Calculated properties

PBE gives SbFeO$_{3}$ (space group R3m) an enthalpy of formation of -1.24 eV per atom.
r2SCAN predicts that Al2B2N3As (space group Pmm2) (remark: doubtful: it includes the strain energy of another functional's geometry) has an enthalpy of formation of -0.10 eV per atom.
LDA gives Zr2CN (space group Pnma) an enthalpy of formation of -1.47 eV per atom.
PBEsol gives Sn$_{2}$Cd$_{3}$Ag$_{3}$ (space group Pmm2) an enthalpy of formation of 0.02 eV per atom.
r2SCAN+rVV10 gives V$_{2}$GeO$_{4}$F$_{2}$ (space group Pnma) (remark: doubtful: it includes the strain energy of another functional's geometry) an enthalpy of formation of -2.61 eV per atom.
PBE predicts that CdSiN$_{2}$ (space group R3m) (remark: doubtful: it includes the strain energy of another functional's geometry) has an enthalpy of formation of -0.03 eV per atom.
RPBE gives Hf$_{2}$SeTe$_{3}$ (space group Pm) (remark: doubtful: it includes the strain energy of another functional's geometry) an enthalpy of formation of -0.95 eV per atom.
PET-OMat-S (machine-learned potential) predicts that Ta$_{2}$Ni (space group Fm$\bar{3}$m) has an enthalpy of formation of 0.34 eV per atom.
PET-OMAD-S+D3(BJ) (machine-learned potential) gives Zn$_{2}$Hg$_{2}$S$_{3}$Se (space group Pm) an enthalpy of formation of -0.46 eV per atom.
r2SCAN predicts that NiAuCaP$_{2}$ (space group I$\bar{4}$m2) (remark: doubtful: it includes the strain energy of another functional's geometry) has an enthalpy of formation of -0.59 eV per atom.
r2SCAN predicts that AuInO (space group Cmme) has an enthalpy of formation of -0.35 eV per atom.
rVV10 predicts that SiGe (space group P6$_{3}$/mmc) (remark: doubtful: it includes the strain energy of another functional's geometry) has an enthalpy of formation of 0.43 eV per atom.
LDA predicts that NiRuSi (space group F$\bar{4}$3m) has an enthalpy of formation of 0.03 eV per atom.
PET-MAD-S 1.6 (machine-learned potential) gives TiNbSi4 (space group Amm2) an enthalpy of formation of -0.51 eV per atom.
LDA gives BaHfNi4Al6 (space group P6/mmm) (remark: doubtful: it includes the strain energy of another functional's geometry) an enthalpy of formation of -0.38 eV per atom.
PBE gives Zr$_{3}$Si$_{3}$N$_{8}$ (space group Pm) (remark: doubtful: it includes the strain energy of another functional's geometry) an enthalpy of formation of -1.13 eV per atom.
r2SCAN+rVV10 gives GaScY$_{2}$N$_{4}$ (space group R3m) (remark: doubtful: it includes the strain energy of another functional's geometry) an enthalpy of formation of -1.60 eV per atom.
vdW-DF-C09 predicts that W$_{2}$NbTaSe$_{8}$ (space group P$\bar{6}$m2) has an enthalpy of formation of -0.70 eV per atom.
SevenNet-0 (machine-learned potential) gives ZrGeSi$_{2}$O$_{8}$ (space group Pm) an enthalpy of formation of -2.46 eV per atom.
SCAN gives HfSi3CGe3 (space group Pmm2) (remark: doubtful: it includes the strain energy of another functional's geometry) an enthalpy of formation of 0.09 eV per atom.
PBE+U gives Mn$_{2}$Ag$_{2}$OF$_{6}$ (space group Fd$\bar{3}$m) an enthalpy of formation of -2.09 eV per atom.
SevenNet-0 (machine-learned potential) gives TiSiO4 (space group C2221) an enthalpy of formation of -2.94 eV per atom.
r2SCAN gives YSc2N3 (space group P-3m1) an enthalpy of formation of -2.07 eV per atom.
SevenNet-l3i5 (machine-learned potential) gives Sn$_{5}$Ge$_{4}$Si (space group R3m) an enthalpy of formation of 0.09 eV per atom.